Simulation summary

* WO(OH)(a) + H(a) → WO(a) + H2O(a) on tetragonal WSi2(112) (Si-terminated): optB88-vdW//rev-vdW-DF2 (remark: the same calculation in rev-vdW-DF2 missed its lab check; the saddle is only one stage's, and another may be higher; DFT didn't follow the whole path) E_act vs. separately adsorbed reactants 1.88 eV
* the reaction cyclo[C(CHCH3)CHCHCHCH]* + O* → cyclo[C(CHCH2)CHCHCHCH]* + OH* on Rh(211): RPBE//rev-vdW-DF2 E_act vs. separately adsorbed reactants 1.36 eV
* the reaction TaH2* + H* → TaH* + H2* on N-terminated ε-TaN(10-11): r2SCAN+rVV10//rev-vdW-DF2 (remark: the same calculation in rev-vdW-DF2 missed its lab check; freeing the products takes more than this barrier; an earlier saddle may be higher; a reactant or product has no intact minimum) E_act vs. separately adsorbed reactants 1.67 eV
* cyclo[CH(O)CHCHCHCHCH]* + O* → cyclo[CCHCH(O)CHCHCH]* + OH* on Ru(0001): RPBE//rev-vdW-DF2 E_act vs. separately adsorbed reactants 1.84 eV
* the reaction CNC(CH3)NC* + O* → CNC(CH2)NC* + OH* on Co(0001): r2SCAN+rVV10//rev-vdW-DF2 (remark: the same calculation in rev-vdW-DF2 missed its lab check) E_act vs. separately adsorbed reactants 1.26 eV
* protonation of adsorbed acac by CH3CH2OH* to form Hacac* and CH3CH2O* on Ir(111), Hacac: acetylacetone (enol), acac: acetylacetonate: rev-vdW-DF2 (remark: this method missed its lab check; the saddle is only one stage's, and another may be higher; DFT didn't follow the whole path; the top lies below the separated reactants or products) E_act vs. separately adsorbed reactants -0.09 eV
* MoF6* + B* → MoF5* + BF* on Mo(110) (23.2 B/nm² precoverage), 1.12 nm² cell: r2SCAN+rVV10//rev-vdW-DF2 (remark: the same calculation in rev-vdW-DF2 missed its lab check on clean surfaces' barriers; only an estimate, as no saddle converged; the top lies below the separated reactants or products) E_act vs. separately adsorbed reactants -0.24 eV
* conversion of adsorbed CH3C(CH2)N and adsorbed oxygen into adsorbed CH3C(CH)N and adsorbed OH on Ni(111): optB88-vdW//rev-vdW-DF2 (remark: the same calculation in rev-vdW-DF2 missed its lab check) E_act vs. separately adsorbed reactants 1.35 eV
* the reaction Ir(acac)(CO)2* + H* → Ir(CO)2* + Hacac* on Si-terminated IrSi(011) (axes b < a < c), Hacac: acetylacetone (enol), acac: acetylacetonate: r2SCAN+rVV10//rev-vdW-DF2 (remark: the same calculation in rev-vdW-DF2 missed its lab check; only an estimate, as no saddle converged) E_act vs. separately adsorbed reactants 1.52 eV
* the reaction AlH(CH3)2Cl* + CoCl* → AlH(CH3)Cl* + Co(CH3)Cl* on Al/Co-terminated CoAl(110): RPBE//rev-vdW-DF2 (remark: the program warned about an electronic state; a lower minimum lies just before the saddle; only an estimate, as no saddle converged; further bonds break past the saddle) E_act vs. separately adsorbed reactants 0.97 eV
* MoI2_ads + H_ads → MoI_ads + HI_ads on Mo2N(001) (β phase, Mo/N-terminated): optB88-vdW//rev-vdW-DF2 (remark: the same calculation in rev-vdW-DF2 missed its lab check; the program warned about an electronic state; probably too high; only an estimate, as no saddle converged) E_act vs. separately adsorbed reactants 2.26 eV
* ScCp2Cl* + Al(C2H5)2* → ScCp2* + Al(C2H5)2Cl* on the Al/Sc-terminated Al3Sc(111) surface: optB88-vdW//rev-vdW-DF2 (remark: the same calculation in rev-vdW-DF2 missed its lab check; the path may rise further; only an estimate, as no saddle converged) E_act vs. separately adsorbed reactants 0.57 eV